Computed values

r2SCAN run on Au4Zn3 (R-3m) finished: states at the Fermi level per eV per atom of its element (Au 5d) = 0.067, states at the Fermi level per eV per atom of its element (Zn 3d) = 0.006